First-principles data

The Be-Be pair (Be_Ga–Be_Ga) in wurtzite GaN (charge -1, spin 1/2, about Cs symmetry, nucleus: Ga with 4 N at 1.93 to 1.96 Å, 1.94 Å from the atom with the most spin, mean of 2 alike) was studied in DD-PBE0 on HSE06 geometries (remark: the isotropic part lacks core polarization), where its ⁶⁹Ga isotropic hyperfine coupling equals -103 MHz and its ⁶⁹Ga anisotropic hyperfine parameter b (A∥ = a + 2b) equals 1.36 MHz.
A Mn atom occupying a Ga lattice site (Mn_Ga) in beta-Ga₂O₃ (charge -1, spin 5/2, on the Ga site with 6 O at a mean 2.00 Å, about Cs symmetry, nucleus: Ga with 6 O at 1.89 to 2.10 Å, 3.05 Å from the atom with the most spin, mean of 2 alike) was studied in PBEsol on HSE06 geometries (remark: the isotropic part lacks core polarization), where its ⁶⁹Ga isotropic hyperfine coupling equals 11.2 MHz and its ⁶⁹Ga anisotropic hyperfine parameter b (A∥ = a + 2b) equals 0.57 MHz.